Calculations on Al2CuRu (P4/mmm) with r2SCAN yield a real part ε_1 of the complex permittivity for 633 nm light of -4.6 and an imaginary permittivity ε″ at 633 nm of 10.

With r2SCAN, we obtain for Be12V (I4/mmm) a real part ε_1 of the complex permittivity for 633 nm light of 1.5 and an imaginary permittivity ε″ at 633 nm of 16.

With r2SCAN, we obtain for ZrPd4Pt (Cmmm) a real part ε_1 of the complex permittivity for 633 nm light of 7.0 and an imaginary permittivity ε″ at 633 nm of 26.

With r2SCAN, we obtain for Zn7Au6 (R-3m) a real part ε_1 of the complex permittivity for 633 nm light of -20 and an imaginary permittivity ε″ at 633 nm of 30.

With r2SCAN, we obtain for Ni3Rh2B2 (C2/m) a real part ε_1 of the complex permittivity for 633 nm light of -7.7 and an imaginary permittivity ε″ at 633 nm of 21.

Calculations on GaFeIr2 (I4/mmm) with r2SCAN yield a real part ε_1 of the complex permittivity for 633 nm light of 16 and an imaginary permittivity ε″ at 633 nm of 25.

Calculations on SrNiSiN (P4/nmm) with r2SCAN yield a real part ε_1 of the complex permittivity for 633 nm light of 4.8 and an imaginary permittivity ε″ at 633 nm of 6.5.

Calculations on MgPd12Bi3 (P4/mmm) with r2SCAN yield a real part ε_1 of the complex permittivity for 633 nm light of -3.1 and an imaginary permittivity ε″ at 633 nm of 38.

Calculations on GaZn5Mg6 (Cmmm) with r2SCAN yield a real part ε_1 of the complex permittivity for 633 nm light of -26 and an imaginary permittivity ε″ at 633 nm of 7.7.

With r2SCAN, we obtain for MoRu6Al5 (Immm) a real part ε_1 of the complex permittivity for 633 nm light of 11 and an imaginary permittivity ε″ at 633 nm of 18.

Calculations on Ga9Zn2Y3 (Immm) with r2SCAN yield a real part ε_1 of the complex permittivity for 633 nm light of -3.7 and an imaginary permittivity ε″ at 633 nm of 29.

With r2SCAN, we obtain for Ag3LaSi2 (C2/m) a real part ε_1 of the complex permittivity for 633 nm light of 2.5 and an imaginary permittivity ε″ at 633 nm of 15.

With r2SCAN, we obtain for Sn3In3Au3Pd (P3m1) a real part ε_1 of the complex permittivity for 633 nm light of -20 and an imaginary permittivity ε″ at 633 nm of 29.

With r2SCAN, we obtain for Ga4PdRh5 (P4/mmm) a real part ε_1 of the complex permittivity for 633 nm light of -1.9 and an imaginary permittivity ε″ at 633 nm of 19.

Calculations on ordered ZnGa1.5Al0.5 (Cmmm) with r2SCAN yield a real part ε_1 of the complex permittivity for 633 nm light of -45 and an imaginary permittivity ε″ at 633 nm of 27.

With r2SCAN, we obtain for RhCu (R-3m) a real part ε_1 of the complex permittivity for 633 nm light of -16 and an imaginary permittivity ε″ at 633 nm of 17.

Calculations on RhNi2Zr5 (I4/mcm) with r2SCAN yield a real part ε_1 of the complex permittivity for 633 nm light of -3.1 and an imaginary permittivity ε″ at 633 nm of 22.

With r2SCAN, we obtain for ordered Hf1.5Zr0.5Ni (Fmm2) a real part ε_1 of the complex permittivity for 633 nm light of -6.9 and an imaginary permittivity ε″ at 633 nm of 22.

Calculations on Cu3Rh2Mg3 (Pmmm) with r2SCAN yield a real part ε_1 of the complex permittivity for 633 nm light of -7.1 and an imaginary permittivity ε″ at 633 nm of 17.

Calculations on AlPt3Mg2 (Cmmm) with r2SCAN yield a real part ε_1 of the complex permittivity for 633 nm light of -6.3 and an imaginary permittivity ε″ at 633 nm of 15.

With r2SCAN, we obtain for RuCr4Ta5 (P4/mmm) a real part ε_1 of the complex permittivity for 633 nm light of 7.9 and an imaginary permittivity ε″ at 633 nm of 25.

With r2SCAN, we obtain for Au15Pd (P-6m2) a real part ε_1 of the complex permittivity for 633 nm light of -8.5 and an imaginary permittivity ε″ at 633 nm of 6.7.

With r2SCAN, we obtain for Ga6Mg5 (Cmmm) a real part ε_1 of the complex permittivity for 633 nm light of 10 and an imaginary permittivity ε″ at 633 nm of 31.

With r2SCAN+rVV10, we obtain for La4Sb2TeS (Imma) a real part ε_1 of the complex permittivity for 633 nm light of 7.6 and an imaginary permittivity ε″ at 633 nm of 5.4.